A Si atom (bonded to 2 O at 1.64 Å and 2 Si at 2.33 to 2.35 Å; 0.6 Å from the defect's centre; 0.9 Å into the Si from the interface) at a regular Si-Si bond with added F (charge +1; 0.6 Å into the Si from the interface) in a stack of Si(001) with an overlayer of SiO2 (model 3) was studied in r2SCAN ΔSCF on HSE06 geometries (remark: atoms' shifts narrowly missed their lab check; one small model of the interface; the passivant doesn't stay bonded at the defect; the named bond stays whole, and another breaks; the frozen core made Si's shifts 12% too large in test molecules), where its silicon 2p core-electron binding energy relative to its average inside the Si with the defect absent equals 2.12 eV.